AlGaOs [Fdd2] was studied in r²SCAN, where its magnetic moment equals 0.00 μB/atom.
Sc2CSe [R-3m] was studied in r²SCAN, where its magnetic moment equals 0.00 μB/atom.
Within r²SCAN, Re2Hf3N [P4_132] is found to have a magnetic moment of 0.00 μB/atom.
Ti7N8 [P-43m] was studied in GGA-PBEsol, where its magnetic moment equals 0.00 μB/atom.
Within r²SCAN, TlZr4O2N3 [R-3m] is found to have a magnetic moment of 0.00 μB/atom.
ReUB4 [Pbam] was studied in r²SCAN, where its magnetic moment equals 0.00 μB/atom.
Zr5SnB8Bi [P3m1] was studied in r²SCAN+rVV10, where its magnetic moment equals 0.00 μB/atom.
GaCsSb4Si2S12 [P-42c] was studied in r²SCAN, where its magnetic moment equals 0.00 μB/atom.
Within r²SCAN+U, Ca6VMo5O24 [P-1] is found to have a magnetic moment of 0.00 μB/atom.
Pt3Ni2Ta4 [I4/mmm] was studied in r²SCAN, where its magnetic moment equals 0.00 μB/atom.
Within HSEsol, BeIn15As15Se [R3m] is found to have a magnetic moment of 0.00 μB/atom.
Within r²SCAN+rVV10, Ba3PS [P3m1] (remark: the magnetic order is undecided) is found to have a magnetic moment of 0.19 μB/atom.
Within rev-vdW-DF2, Ti3HCl5 [P31m] is found to have a magnetic moment of 0.00 μB/atom.
Within r²SCAN, AlGa2Ni3 [P-3m1] is found to have a magnetic moment of 0.00 μB/atom.
Within HSE06+D3, CuF2 [Cmc21] is found to have a magnetic moment of 0.00 μB/atom.
Zn2Ta4C3 [P-3m1] was studied in r²SCAN, where its magnetic moment equals 0.00 μB/atom.
Within r²SCAN+rVV10, SnPdCa3O6 [C2/c] is found to have a magnetic moment of 0.00 μB/atom.
SnSc4O [C2/c] was studied in r²SCAN, where its magnetic moment equals 0.00 μB/atom.
Within r²SCAN+rVV10, Al2MgTe3Se [Aem2] is found to have a magnetic moment of 0.00 μB/atom.
FeCoB8 [P-4m2] was studied in r²SCAN, where its magnetic moment equals 0.07 μB/atom.
V3CrC4 [Pm-3m] was studied in r²SCAN, where its magnetic moment equals 0.23 μB/atom.
W3Hf5O19 [P-1] was studied in r²SCAN, where its magnetic moment equals 0.00 μB/atom.
PdNa2S [Cmcm] was studied in HSE06, where its magnetic moment equals 0.00 μB/atom.
IrSiTe3 [R-3] was studied in HSE06+D3, where its magnetic moment equals 0.00 μB/atom.